Calculated properties

We ran vdW-DF2 on Cl adatom on clean Ru(10-10) (surface coverage 1.09 /nm²) and found that its shortest bond from adsorbate Cl to surface Ru is 2.49 Å.

We ran rev-vdW-DF2 on SiCl3OH adsorbed on CsCl-type RuSi(110) with Ru/Si termination and found that its shortest bond from adsorbate Cl to surface Ru is 2.73 Å, its O-H bond length within the adsorbate is 0.99 Å, its O-Si bond length within the adsorbate is 1.61 Å and its longest Si-Cl bond length within the adsorbate is 2.08 Å.

We ran r2SCAN+rVV10 on HfCl4 adsorbed on a bare RuO2(110) slab (adsorbed without dissociation, 0.85/nm²) (remark: partly dissociated, with a bond stretched by over 18%; the slab's magnetism is unchecked; the slab's magnetism is probably much exaggerated) and found that its shortest bond from adsorbate Cl to surface Ru is 2.38 Å, its shortest bond from adsorbate Hf to surface O is 2.07 Å and its largest change in Hf-Cl bond length on adsorption is 0.434 Å.

When atomic Cl adsorbed on bare RuAl(110) (coverage 1.00 per nm²) is calculated with rev-vdW-DF2, the shortest bond from adsorbate Cl to surface Ru is 2.50 Å.